First-principles data

compound; symmetry; theory; bulk elastic modulus [GPa]
orthorhombic GaInLu2N4; Amm2; PBEsol; 137